With transition-state theory on RPBE//r2SCAN+rVV10, we obtain for the reaction Fe(CO)5 → Fe(CO)4* + CO (neutral ligand's displacement) on silanol-terminated SiO2(101) in the α-cristobalite structure, α_OH = 4.9 OH/nm² (single silanols only) (1.63 nm² cell) (remark: not checked against measurements) a log10 of the rate of crossing the barrier in s⁻¹ (from the gas at 1 Torr, per free site, 100 °C) of -24.1, a log10 of the rate of crossing the barrier in s⁻¹ (from the gas at 1 Torr, per free site, 200 °C) of -18.6, a log10 of the rate of crossing the barrier in s⁻¹ (from the gas at 1 Torr, per free site, 300 °C) of -15.1 and a log10 of the rate of crossing the barrier in s⁻¹ (from the gas at 1 Torr, per free site, 400 °C) of -12.5.